{"formula": "SiSn2Ti6", "sg": "P-62m", "xc": "r²SCAN", "states at Fermi level with spin-orbit coupling [per eV per atom]": 0.50}
{"formula": "HfMgN4Nb2", "sg": "P2/m", "xc": "r²SCAN", "states at Fermi level with spin-orbit coupling [per eV per atom]": 0.34, "cohesive energy with spin-orbit coupling [eV/atom]": 6.37}
{"formula": "AuBa3O", "sg": "C2/m", "xc": "r²SCAN+rVV10", "states at Fermi level with spin-orbit coupling [per eV per atom]": 0.72}
{"formula": "FrPd2Sb", "sg": "Pmmn", "xc": "r²SCAN+rVV10", "states at Fermi level with spin-orbit coupling [per eV per atom]": 0.43}
{"formula": "Zr4C2Sb", "sg": "Cmcm", "xc": "r²SCAN", "states at Fermi level with spin-orbit coupling [per eV per atom]": 0.29}
{"formula": "VPd6Au5", "sg": "Immm", "xc": "r²SCAN", "states at Fermi level with spin-orbit coupling [per eV per atom]": 0.43}
{"formula": "BPdPt2", "sg": "Pnma", "xc": "r²SCAN", "states at Fermi level with spin-orbit coupling [per eV per atom]": 0.43}
{"formula": "clathrate-I Au3Ba4Ge20", "xc": "r²SCAN", "states at Fermi level with spin-orbit coupling [per eV per atom]": 0.28}
{"formula": "CuIrSn4", "sg": "I4/mcm", "xc": "r²SCAN", "states at Fermi level with spin-orbit coupling [per eV per atom]": 0.18}
{"formula": "FePd8Pt2", "sg": "C2/m", "xc": "r²SCAN", "states at Fermi level with spin-orbit coupling [per eV per atom]": 0.99}
{"formula": "AuMo3N", "sg": "Pm-3m", "xc": "r²SCAN", "states at Fermi level with spin-orbit coupling [per eV per atom]": 0.82}
{"formula": "H2KTe", "sg": "Cmcm", "xc": "r²SCAN", "states at Fermi level with spin-orbit coupling [per eV per atom]": 0.07}
{"formula": "TiVW14", "sg": "Cmmm", "xc": "r²SCAN", "states at Fermi level with spin-orbit coupling [per eV per atom]": 0.34, "cohesive energy with spin-orbit coupling [eV/atom]": 7.27}
{"formula": "AuBa2Sn3", "sg": "Fmmm", "xc": "r²SCAN", "states at Fermi level with spin-orbit coupling [per eV per atom]": 0.22}
{"formula": "Ta2W", "sg": "C2/m", "xc": "r²SCAN", "states at Fermi level with spin-orbit coupling [per eV per atom]": 0.92, "cohesive energy with spin-orbit coupling [eV/atom]": 7.60}
{"formula": "FeMnNbTa", "sg": "F-43m", "xc": "r²SCAN", "states at Fermi level with spin-orbit coupling [per eV per atom]": 0.57, "cohesive energy with spin-orbit coupling [eV/atom]": 5.43}